Simulation summary

perovskite yttrium scandate by derived from the RPA on formation and cohesion (on r²SCAN's orbitals) => formation energy per oxygen atom in the random phase approximation -6.48 eV
CuCdVO$_{4}$ (Cmcm) by derived from the RPA on formation and cohesion (on r²SCAN's orbitals) => formation energy per oxygen atom in the random phase approximation -2.97 eV